IrNi6Cu2Ag3 [Immm]
functional: r²SCAN
remark: doubtful
mixing energy relative to IrNi6Cu5 and IrNi6Ag5 in the Immm structure: 49.99 meV atom⁻¹